DFT results

barium and tungsten co-doped ZrO$_2$, monoclinic P21/c polymorph, 3.12% and 3.12% of cation sites respectively, zero external stress, random alloy modelled by one Zr$_{30}$BaWO$_{64}$ SQS
functional: r²SCAN+rVV10
effective coordination number around O: 3.3
average bond distance of O to its bonded neighbors: 2.136 Å

Zn$_{0.67}$Mg$_{0.33}$O:In with compensating cation vacancies, layered hexagonal with the layers fixed flat, cation-site fractions 4.17% In and 2.08% vacant, zero external stress, random alloy modelled by one Zn$_{29}$Mg$_{16}$In$_2$O$_{48}$ SQS
functional: r²SCAN+rVV10
effective coordination number around O: 4.6
average bond distance of O to its bonded neighbors: 2.036 Å

polar orthorhombic (Pca21) Hf0.5Zr0.5O2 with Zn on 3.12% of the cation sites and compensating vacancies on 1.56% of the O sites, clamped to the polar phase's (001) plane at +2% biaxial strain, in its own lowest orientation, one quasi-random Zr16Hf15ZnO63 cell
functional: r²SCAN+rVV10
effective coordination number around O: 3.3
average bond distance of O to its bonded neighbors: 2.141 Å